Within r2SCAN+rVV10, 1,3-dimethylimidazol-2-ylidene adsorbed on Ru(0001), with a full layer of H in fcc hollows (non-dissociative adsorption, θ = 0.99 nm⁻²) (remark: at best metastable, as a reacted form is lower in r2SCAN+rVV10) is found to have an adsorbate net charge from Bader analysis of 0.24 e and a Φ(with adsorbate) − Φ(without adsorbate) of -1.84 eV.